Task: estimate the transition-state theory on rev-vdW-DF2//r2SCAN+rVV10 result for the reaction HBpin → C6H12BO2* + H* (by C-H scission; HBpin = pinacolborane) on bare Ru(0001) (1.01 nm² cell, gas at 10 Pa) (remark: this method missed its lab check on sticking probabilities; other bonds change too; with estimated vibrations).
Answer: log₁₀ of the net reaction rate per surface site (s⁻¹) at 150 °C, side reactions ignored 4.4, log₁₀ of the net reaction rate per surface site (s⁻¹) at 250 °C, side reactions ignored 4.3, log₁₀ of the net reaction rate per surface site (s⁻¹) at 350 °C, side reactions ignored 4.3 and log₁₀ of the net reaction rate per surface site (s⁻¹) at 450 °C, side reactions ignored 4.2

Task: estimate the r2SCAN ΔSCF on r2SCAN+rVV10 geometries result for a surface Co atom (bonded to H and 9 Co, and to S of the adsorbate; 0.1 Å above the adsorbate-free surface's top heavy atom) beside the adsorbed product of the step EtSH → SEt* + H* (EtSH dissociates at a bond to H) on bare (0001)-oriented cobalt surface (adsorbed at a surface density of 1.19 × 10¹⁴ per cm²) (remark: its lab check passed, but had no case like this; its calibration, in a metal, may not carry over; the product may have lower forms; about the mean of a spin-split line).
Answer: Co 2p3/2 binding energy (referenced to the Fermi level, calibrated to one measured line) 778.31 eV